Simulation summary

vapor-phase CH3OH addition to VOCl3 producing V(CH3O)(OH)Cl3 | ωB97X-D3(BJ) | Hirshfeld charge of the vanadium atom in the product 0.44 e